First-principles data

cubic antiperovskite Sr3BiN
functional: AFQMC on the volume (against r2SCAN)
ΔV/V (AFQMC − DFT): -1.2 %

Sr3AsN in No. 221
functional: AFQMC on the volume (against r2SCAN)
ΔV/V (AFQMC − DFT): -0.5 %

rhombohedral AlF3
functional: AFQMC on the volume (against r2SCAN)
ΔV/V (AFQMC − DFT): 3.5 %

zinc-blende BeS in F-43m
functional: AFQMC on the volume (against r2SCAN+rVV10)
ΔV/V (AFQMC − DFT): 0.0 %

Sr2OsH6 in Fm-3m
functional: AFQMC on the volume (against r2SCAN)
ΔV/V (AFQMC − DFT): -2.4 %

antiperovskite Mg3AsN in No. 221
functional: AFQMC on the volume (against r2SCAN)
ΔV/V (AFQMC − DFT): 0.5 %

calcite-type AlBO3
functional: AFQMC on the volume (against r2SCAN)
ΔV/V (AFQMC − DFT): 0.4 %

ZrSnO4 in No. 65
functional: AFQMC on the volume (against r2SCAN)
ΔV/V (AFQMC − DFT): -1.3 %

γ-Mg2GeO4
functional: AFQMC on the volume (against r2SCAN)
ΔV/V (AFQMC − DFT): 0.2 %

LiNbO2 in P63/mmc
functional: AFQMC on the volume (against r2SCAN)
ΔV/V (AFQMC − DFT): -0.1 %